Simulation summary

compound; case; theory; remark; result
WCl5 + SiCl4 abstraction channel of the gas-phase WCl6 + SiCl3 reaction; -; PBE0-D3(BJ)//ωB97X-D3(BJ); "the same calculation in ωB97M-V missed its lab check on transition metals' reaction enthalpies; strong spin-orbit coupling is left out"; ΔH_rxn at 298 K -227.2 kJ/mol
gas-phase reaction Y(NMe2)3 + NH3 → Y(NH2)(NMe2)2 + HNMe2; -; r2SCAN-D4//PBE0-D3(BJ); not checked against measurements; enthalpy of reaction at 298 K -1.9 kJ/mol
gas-phase reaction SiH2(NEt2)2 + NH3 → SiH(NH2)(NEt2)2 + H2; -; r2SCAN-D4//PBE0-D3(BJ); -; enthalpy of reaction at 298 K -59.8 kJ/mol
gas-phase reaction Zr(NEtMe)(OMe)3 → Zr(NHMe)(OMe)3 + C2H4; -; r2SCAN-D4//PBE0-D3(BJ); not checked against measurements; enthalpy of reaction at 298 K 90.8 kJ/mol
gas-phase reaction Bi(NEtMe)3 + H2O → Bi(NEtMe)2(OH) + HNEtMe; -; ωB97M-V//PBE0-D3(BJ); not checked against measurements; "enthalpy of reaction at 298 K -25.9 kJ/mol; Gibbs free energy of reaction at 298 K and 1 bar -39 kJ/mol; Gibbs free energy of reaction at 500 K and 1 bar -48 kJ/mol; Gibbs free energy of reaction at 700 K and 1 bar -58 kJ/mol"
the gas-phase reaction Al(CH3)3 + cyclo[OSiH2OSiH2OSiH2] → Al(OSiH2OSiH2OSiH2CH3)(CH3)2; "second reactant: a molecular model of a siloxane ring of three Si; surface modeled: silica"; PW6B95-D3(BJ)//ωB97X-D3(BJ); "not checked against measurements; the new group bends back onto the metal, which a surface may not allow"; ΔH_rxn at 298 K -123.4 kJ/mol
gas-phase reaction Zr(OtBu)4 → Zr(OH)(OtBu)3 + Me2C=CH2; -; r2SCAN-D4//PBE0-D3(BJ); not checked against measurements; enthalpy of reaction at 298 K 76.2 kJ/mol
gas-phase reaction Zn(hfac)2 + H2O → Zn(OH)(hfac) + Hhfac; hfac: hexafluoroacetylacetonato; r2SCAN-D4//PBE0-D3(BJ); not checked against measurements; enthalpy of reaction at 298 K 110.5 kJ/mol
gas-phase formation of Al(SiH3)(CH3)Cl and SiH3CH3 from Al(CH3)2Cl and Si2H6 by silylation; -; CCSD(T)//ωB97X-D3(BJ); not checked against measurements; ΔH_rxn at 298 K 3.7 kJ/mol
the gas-phase reaction AlH2(N(CH3)2) → AlH2(CH3NCH2) + H; -; PBE0-D3(BJ); not checked against measurements; "enthalpy of reaction at 298 K 363.1 kJ/mol; reaction entropy at 298 K and 1 bar 130 J/(mol K)"
the gas-phase reaction MoCl5 + SiF(OSiH3)3 → MoCl4F + SiCl(OSiH3)3; "second reactant: a molecular model of a fluoride; surface modeled: silica"; r2SCAN-D4//ωB97X-D3(BJ); not checked against measurements; ΔH_rxn at 298 K 34.0 kJ/mol
gas-phase reaction CHCCHCHCHO → CHCCHCHCO + H; -; ωB97M(2)//PBE0-D3(BJ); -; enthalpy of reaction at 298 K 348.1 kJ/mol
gas-phase reaction GeH3(NEtMe) → GeH3(NHMe) + C2H4; -; PBE0-D3(BJ); not checked against measurements; "enthalpy of reaction at 298 K 90.4 kJ/mol; reaction entropy at 298 K and 1 bar 163 J/(mol K)"
gas-phase reaction Hf(NMe2)3(OMe) → HfH(NMe2)3 + HCHO; -; ωB97M(2)//PBE0-D3(BJ); not checked against measurements; enthalpy of reaction at 298 K 248.9 kJ/mol
gas-phase reaction cyclo[C(CH2CH3)(SiCl3)CHCHCHCH] → cyclo[C(SiCl3)CHCHCHCH] + C2H5; -; ωB97M(2)//PBE0-D3(BJ); -; enthalpy of reaction at 298 K 304.5 kJ/mol
the gas-phase ligand exchange Mo(CH2CHCH2)Cp(CO)2 + AlCl3 → MoCpCl(CO)2 + Al(CH2CHCH2)Cl2; -; ωB97M-V//ωB97X-D3(BJ); not checked against measurements; "ΔH_rxn at 298 K 148.9 kJ/mol; reaction Gibbs energy ΔrG at 100 °C and 1 bar 131.5 kJ/mol; reaction Gibbs energy ΔrG at 200 °C and 1 bar 127.3 kJ/mol; reaction Gibbs energy ΔrG at 300 °C and 1 bar 123.1 kJ/mol; reaction Gibbs energy ΔrG at 400 °C and 1 bar 119.0 kJ/mol"
gas-phase protolysis Ru(dmpd)2 + HCl → Ru(dmpd)Cl + Hdmpd; Hdmpd: 2,4-dimethyl-1,3-pentadiene, dmpd: 2,4-dimethylpentadienyl; PBE0-D3(BJ)//ωB97X-D3(BJ); the same calculation in ωB97M-V missed its lab check on transition metals' reaction enthalpies; ΔH_rxn at 298 K 73.5 kJ/mol
gas-phase reaction MoOF2 → MoOF + F; -; ωB97M(2)//PBE0-D3(BJ); -; enthalpy of reaction at 298 K 535.4 kJ/mol
gas-phase reaction TiBr4 → TiBr3 + Br; -; rev-vdW-DF2//PBE0-D3(BJ); not checked against measurements; enthalpy of reaction at 298 K 352.5 kJ/mol
gas-phase reaction AlH2(Me-amd) → AlH2(CH3) + CH3NCNCH3; Me-amd: N,N'-dimethylacetamidinate; RPBE//PBE0-D3(BJ); not checked against measurements; enthalpy of reaction at 298 K 204.2 kJ/mol
insertion reaction Pt(CH3)2(CO)2 + SiH2 → Pt(SiH2CH3)(CH3)(CO)2 in the gas phase; -; CCSD(T)//ωB97X-D3(BJ); the same calculation in ωB97M-V missed its lab check on transition metals' reaction enthalpies; ΔH_rxn at 298 K -303.4 kJ/mol
the gas-phase abstraction MoH2Cp2 + OH → MoHCp2 + H2O; -; r2SCAN-D4//ωB97X-D3(BJ); the same calculation in ωB97M-V missed its lab check on transition metals' reaction enthalpies; ΔH_rxn at 298 K -197.9 kJ/mol
the gas-phase reaction Mo(OtBu)4 → Mo(OH)(OtBu)3 + Me2C=CH2; -; ωB97M-V//PBE0-D3(BJ); "not checked against measurements; a ground state's spin is unsure"; "enthalpy of reaction at 298 K 69.7 kJ/mol; Gibbs free energy of reaction at 298 K and 1 bar 8 kJ/mol; Gibbs free energy of reaction at 500 K and 1 bar -35 kJ/mol; Gibbs free energy of reaction at 700 K and 1 bar -78 kJ/mol"
the gas-phase protolysis B(CH3)3 + HCOOH → B(CH3)2(OCHO) + CH4; -; CCSD(T)//ωB97X-D3(BJ); -; ΔH_rxn at 298 K -112.0 kJ/mol
Ru(tmm)(CO)2 + CH3OH → RuH(CH3O)(tmm)(CO)2 (oxidative addition, gas phase); tmm: trimethylenemethane; r2SCAN-D4//ωB97X-D3(BJ); "the same calculation in ωB97M-V missed its lab check on transition metals' reaction enthalpies; a species has a lower, rearranged form"; ΔH_rxn at 298 K 44.2 kJ/mol
gas-phase reaction SiHMe(OEt)2 → SiH2Me(OEt) + MeCHO; -; ωB97M-V//PBE0-D3(BJ); not checked against measurements; "enthalpy of reaction at 298 K 178.7 kJ/mol; Gibbs free energy of reaction at 298 K and 1 bar 127 kJ/mol; Gibbs free energy of reaction at 500 K and 1 bar 91 kJ/mol; Gibbs free energy of reaction at 700 K and 1 bar 55 kJ/mol"
gas-phase reaction Zr(nPr)(NMe2)3 → ZrH(NMe2)3 + propene; -; r2SCAN-D4//PBE0-D3(BJ); not checked against measurements; enthalpy of reaction at 298 K 108.7 kJ/mol
gas-phase reaction Zn(NMe2)2 → ZnH(NMe2) + MeN=CH2; -; PBE0-D3(BJ); not checked against measurements; "enthalpy of reaction at 298 K 102.3 kJ/mol; reaction entropy at 298 K and 1 bar 167 J/(mol K)"
gas-phase reaction CH3CH(CH3)CHC(CH3)CH3 → CH3C(CH3)CHC(CH3)CH3 + H; -; optB88-vdW//PBE0-D3(BJ); not checked against measurements; enthalpy of reaction at 298 K 337.9 kJ/mol
gas-phase conversion of TaCl5 to Ta(CH3O)Cl4 via protonolysis by CH3OH with release of HCl; -; PBE0-D3(BJ)//ωB97X-D3(BJ); the same calculation in ωB97M-V missed its lab check on transition metals' reaction enthalpies; ΔH_rxn at 298 K -31.3 kJ/mol
gas-phase reaction Ni(dmap)2 → Ni(CH3NCH2CH(CH3)O)(dmap) + CH3; dmap: 1-dimethylamino-2-propoxide; optB88-vdW//PBE0-D3(BJ); "not checked against measurements; a ground state's spin is unsure"; enthalpy of reaction at 298 K 244.9 kJ/mol
gas-phase reaction Y(EtCp)3 + H2O → Y(EtCp)2(OH) + EtCpH; -; PBE0-D3(BJ); not checked against measurements; "enthalpy of reaction at 298 K 18.0 kJ/mol; reaction entropy at 298 K and 1 bar 55 J/(mol K)"